* NaZn13 (Fm-3c, #226): r²SCAN plasma frequency 3.82 eV, rms Fermi velocity 9.13 ×10⁵ m/s, resistivity times mean free path 31.2 ×10⁻¹⁶ Ω m²
* Sc3P2Se (P63/mmc, #194): r²SCAN plasma frequency 3.22 eV, rms Fermi velocity 5.53 ×10⁵ m/s, resistivity times mean free path 26.4 ×10⁻¹⁶ Ω m², lowest plasma frequency 0.74 eV, highest plasma frequency 3.91 eV, resistivity times mean free path along best axis 18.0 ×10⁻¹⁶ Ω m²
* Ba6BiTe2At3 (C2/m): r2SCAN+rVV10 plasma frequency 2.87 eV, rms Fermi velocity 5.92 ×10⁵ m/s, resistivity times mean free path 36.4 ×10⁻¹⁶ Ω m², lowest plasma frequency 2.68 eV, highest plasma frequency 2.98 eV, resistivity times mean free path along best axis 33.9 ×10⁻¹⁶ Ω m²
* Cu2AlSeS2 (Cc, #9): r²SCAN plasma frequency 2.50 eV, rms Fermi velocity 2.90 ×10⁵ m/s, resistivity times mean free path 24.4 ×10⁻¹⁶ Ω m², lowest plasma frequency 2.17 eV, highest plasma frequency 2.94 eV, resistivity times mean free path along best axis 17.6 ×10⁻¹⁶ Ω m²